Within rev-vdW-DF2, atomic nitrogen occupying a subsurface interstice of cobalt/silicon-terminated CoSi(100) (the most weakly bound atom of an adsorbed layer of 5.1 N atoms/nm² (4 per cell), with the others left on the surface, most stable site 2.15 to 4.3 Å deep) is found to have a vibrational frequency of N in the fixed host (lowest of three modes) of 439 cm⁻¹, a vibrational frequency of N in the fixed host (middle of three modes) of 629 cm⁻¹ and a vibrational frequency of N in the fixed host (highest of three modes) of 844 cm⁻¹. nitrogen interstitial in the subsurface region of NiAl(100) (Al-terminated) (the most weakly bound atom of an adsorbed layer of 10.6 N atoms/nm² (7 per cell), with the others left on the surface, most stable site up to 2.15 Å deep) was studied in rev-vdW-DF2 (remark: metastable, as a structure with another adatom moved lies lower), where its vibrational frequency of N in the fixed host (lowest of three modes) equals 378 cm⁻¹, its vibrational frequency of N in the fixed host (middle of three modes) equals 399 cm⁻¹ and its vibrational frequency of N in the fixed host (highest of three modes) equals 786 cm⁻¹. an extra N atom in amorphous Ta50N32O18 (in one cell, at the highest saddle of the easiest endless path, with nearby atoms Ta 1.95, Ta 1.96, Ta 2.02, Ta 2.15 Å away) was studied in r2SCAN (remark: a learned potential made the glass; no mode is imaginary here, as the unstable one also moves the host), where its vibrational frequency of N in the fixed host (lowest of three modes) equals 411 cm⁻¹, its vibrational frequency of N in the fixed host (middle of three modes) equals 656 cm⁻¹ and its vibrational frequency of N in the fixed host (highest of three modes) equals 803 cm⁻¹. Within rev-vdW-DF2, the transition state for diffusion of N into the Al/Rh-terminated RhAl(110) surface (the most weakly bound atom of an adsorbed layer of 5.3 N atoms/nm² (4 per cell), with the others left on the surface, between its most stable site on the surface and that up to 2.15 Å deep) (remark: the highest saddle may be that of a move along the surface) is found to have a vibrational frequency of N in the fixed host (lower of two modes across the path) of 532 cm⁻¹ and a vibrational frequency of N in the fixed host (higher of two modes across the path) of 591 cm⁻¹. Within rev-vdW-DF2, the transition state for N diffusion into the Si-terminated tetragonal WSi₂(112) surface (the most weakly bound atom of an adsorbed layer of 4.8 N atoms/nm² (4 per cell), with the others left on the surface, between its most stable site on the surface and that up to 2.15 Å deep) (remark: the saddle leads to a state with a displaced host atom) is found to have a vibrational frequency of N in the fixed host (lower of two modes across the path) of 631 cm⁻¹ and a vibrational frequency of N in the fixed host (higher of two modes across the path) of 770 cm⁻¹. Within rev-vdW-DF2, the TS for N hopping inward at the stepped Ir(211) face (the most weakly bound atom of an adsorbed layer of 5.5 N atoms/nm² (4 per cell), with the others left on the surface, between its most stable site on the surface and that up to 2.15 Å deep) is found to have a vibrational frequency of N in the fixed host (lower of two modes across the path) of 471 cm⁻¹ and a vibrational frequency of N in the fixed host (higher of two modes across the path) of 762 cm⁻¹.